DFT (PBEsol) run on YVOSe2 in C2/m, AFM, alternating (001) planes finished: average volume per atom = 17.2 Å³/atom
HSE06 hybrid DFT run on LiAgB2S4 in I-4 finished: mass density = 3.569 g/cm³, average nearest-neighbor distance = 2.074 Å, unit-cell parameter a = 5.410 Å, lattice parameter c = 8.414 Å, mean bond length between the Li site and its 4 nearest neighbours = 2.452 Å
r2SCAN+D3(BJ) run on C14H8ClNO2 in P212121, under 1.5 GPa finished: distance from Cl to its farthest first-shell neighbor = 1.727 Å, relative volume change = -8.963 %
HSE06 hybrid DFT run on InSbF6 in C2/m, -3% uniaxial strain along [100] finished: average volume per atom = 18.5 Å³/atom